First-principles data

formula  system  theory  remark  isotropic ¹⁷⁷Hf hyperfine coupling a [MHz]  axial ¹⁷⁷Hf hyperfine coupling b (A∥ = a + 2b) [MHz]
baddeleyite-type hafnium(IV) oxide  F replacing O paired with La replacing Hf, charge -1, spin 1/2, on the O site with 3 Hf at a mean 2.08 Å, about C1 symmetry, nucleus: Hf with 6 O at 2.07 to 2.28 Å and 1 F at 2.12 Å, with the most spin  DD-PBE0 on HSE06 geometries  hardly checked against measurements for such a metal; this charge is never the stable one; the orbital term is left out, and may be large; the isotropic part lacks core polarization  -4.42  7.64